First-principles data

Q: What does r2SCAN+rVV10 give for Na₄MoO₄Te (#111)?
A: The density is 2.81 g/cm³, the energy above competing phases is 119 meV/atom and the cohesive energy is 4.24 eV/atom.

Q: What does DFT-HSE06 give for BaRu₂O₆ (#162)?
A: The calculated band gap is 2.2 eV.

Task: estimate the PBE0 result for RbNa₅Ba₃O₆ (#11).
Answer: volume 19 Å³ per atom

Q: What does DFT-r2SCAN give for Ta₃Mo₂Bi₂ (#123)?
A: The calculated band gap is 0.0 eV.

Q: What does DFT-r2SCAN give for Cr3B5 (P-62m)?
A: The net moment is 0.0 μB per atom.

Task: estimate the DFT-r2SCAN result for Ni2SiP5 (C2/m).
Answer: bulk modulus 132 GPa

Q: What does r2SCAN+rVV10 give for LiSiAsSe (#29)?
A: The volume is 22 Å³ per atom.

Q: What does DFT-HSE06 give for ZnWN2 (P63/mmc)?
A: The calculated least direct gap is 2.39 eV, the calculated band gap with spin-orbit coupling is 0.91 eV, the density is 11.79 g/cm³ and the energy above competing phases is 13 meV/atom.

Task: estimate the DFT-PBEsol result for ErMo15C8 (P1).
Answer: energy of formation -0.2 eV per atom

Task: estimate the DFT-r2SCAN result for CaTh₄(AsO₄)₆ (#119).
Answer: volume 14 Å³ per atom

Q: What does r2SCAN+rVV10 give for La₅RhTe₄ (#129)?
A: The volume is 33 Å³ per atom.

Q: What does r2SCAN, averaged at 300 K, over all directions give for Na₂SrGeS₄ (#121)?
A: The mean hole mass is 1.53 mₑ.

Task: estimate the r2SCAN+rVV10 result for NbReO₆ (#4).
Answer: shear modulus 57 GPa and Young's modulus 136 GPa

Task: estimate the DFT-r2SCAN result for Cs₄MgIn₂As₄ (#49).
Answer: calculated band gap 1.1 eV

Q: What does DFT-r2SCAN give for CuScTiSe2S2 (P4122)?
A: The volume is 20 Å³ per atom.

Q: What does DFT-r2SCAN give for Na₃Si₂B₆ (#164)?
A: The mean surface energy of the equilibrium shape is 0.64 J/m², the share of the equilibrium shape on its main form of face is 70 %, the flatness of the equilibrium shape is 4.24, the elongation of the equilibrium shape is 1, the sphericity of the equilibrium shape is 0.64 and the formation energy of a 5 nm particle is -0.010 eV per atom.

Task: estimate the DFT-r2SCAN result for CmBN₂ (#167).
Answer: energy of formation -1.5 eV per atom

Q: What does a learned potential, on slabs that it relaxed and DFT didn't give for tungsten dioxide (#87)?
A: The mean surface energy of the equilibrium shape, from slabs that a learned potential relaxed and DFT didn't is 1.40 J/m², the share of the equilibrium shape on its main form of face, from slabs that a learned potential relaxed and DFT didn't is 33 %, the flatness of the equilibrium shape, from slabs that a learned potential relaxed and DFT didn't is 1, the elongation of the equilibrium shape, from slabs that a learned potential relaxed and DFT didn't is 1.28 and the sphericity of the equilibrium shape, from slabs that a learned potential relaxed and DFT didn't is 0.95.

Q: What does DFT-r2SCAN give for hafnium (#44) (remark: with most of the surface rearranged)?
A: The mean surface energy of the equilibrium shape is 1.69 J/m², the share of the equilibrium shape on its main form of face is 27 %, the flatness of the equilibrium shape is 1.1, the elongation of the equilibrium shape is 1.05 and the formation energy of a 5 nm particle is 0.432 eV per atom.

Task: estimate the DFT-PBEsol result for K₅As₄ (#14).
Answer: calculated band gap 0.0 eV

Task: estimate the DFT-HSE06 result for Rb₈Al₈O₁₅(O₂) (#1).
Answer: calculated band gap 5.6 eV

Task: estimate the DFT-r2SCAN result for Ti₂Au₂N (#164).
Answer: energy of formation -1.0 eV per atom

Q: What does r2SCAN+rVV10 give for the (010) surface of KSnCl3 (Pnma)?
A: The ionization potential is 5.2 eV.

Q: What does DFT-r2SCAN give for the CaBAsO₅ (011) surface (#15)?
A: The surface energy is 0.7 J/m².

Q: What does DFT-r2SCAN give for BaPbTe₂ (#227)?
A: The bulk modulus is 36 GPa.

Q: What does DFT-r2SCAN give for CsLaZnTe3 (Cmcm)?
A: The shear modulus is 8 GPa and the Young's modulus is 20 GPa.

Task: estimate the DFT-r2SCAN result for Mg₄NbRh₄Ga (#38).
Answer: density 7.14 g/cm³, energy above competing phases 29 meV/atom, cohesive energy 4.34 eV/atom and states at Fermi level 0.40 per eV per atom

Task: estimate the r2SCAN+rVV10 result for cesium monoantimonide (#19).
Answer: net moment 0.0 μB per atom

Q: What does DFT-HSE06 give for SrB₂C₂ (#140)?
A: The calculated least direct gap is 1.40 eV, the calculated band gap with spin-orbit coupling is 0.87 eV, the density is 3.75 g/cm³ and the energy above competing phases is -12 meV/atom.

Q: What does DFT-r2SCAN give for Sc₄S₄Br (#87)?
A: The energy of formation is -2.1 eV per atom.

Q: What does a learned potential, on slabs that it relaxed and DFT didn't give for In₄SbP₃ (#215)?
A: The mean surface energy of the equilibrium shape, from slabs that a learned potential relaxed and DFT didn't is 0.75 J/m², the share of the equilibrium shape on its main form of face, from slabs that a learned potential relaxed and DFT didn't is 93 %, the flatness of the equilibrium shape, from slabs that a learned potential relaxed and DFT didn't is 1, the elongation of the equilibrium shape, from slabs that a learned potential relaxed and DFT didn't is 1 and the sphericity of the equilibrium shape, from slabs that a learned potential relaxed and DFT didn't is 0.92.

Task: estimate the r2SCAN+U+rVV10 result for Cu₃ScO₆ (#12).
Answer: bulk modulus 100 GPa